{"formula": "Sc₄Ni₅Zn", "sg": "P4/mmm", "xc": "PET-OMat-S (machine-learned potential)", "remark": "without LO-TO splitting", "highest-frequency Γ mode without LO–TO splitting [cm-1]": 266}